Calculations on Cu19As2 (P-3) with DFT (r2SCAN) yield a formation energy of 0.02 eV per atom. With DFT (r2SCAN), we obtain for monoclinic KAcN2H2 (Cm) a mass per unit volume of 5.15 g/cm^3, a formation energy ΔEcp relative to the most competing phases of -25 meV/atom and an E_coh of 3.84 eV per atom. Calculations on the hydrogen interstitial in rhombohedral InGeTe2 (R-3m) with r2SCAN+rVV10 yield an E_bind (single H interstitial) of -0.82 eV, a ΔV on adding one H atom of 9.0 Å^3 and a Δμ_tot of the cell upon incorporation of a single H atom of 0.00 Bohr magnetons. Calculations on cubic SrBi3Te4 (Pm-3m) with r2SCAN+rVV10 yield a rigidity modulus of 12 GPa and an elastic modulus (E) of 32 GPa.